First-principles data

bond scission of adsorbed CH2NH2 that gives CHNH2* and H* on molybdenum (321) by optB88-vdW//rev-vdW-DF2 (remark: the same calculation in rev-vdW-DF2 missed its lab check) => intrinsic activation energy of the surface step, from the adsorbed reactant 0.89 eV
reaction Ru(acac)2(CO)2* → Ru(CH3C(O)CHC(CH2)O)(acac)(CO)2* + H* on Ru(0001) precovered with 7.5 H per nm², 1.59 nm² cell, acac: acetylacetonate by RPBE//rev-vdW-DF2 (remark: the reactant is unbound in this method, so this means little) => intrinsic activation energy of the surface step, from the adsorbed reactant 0.27 eV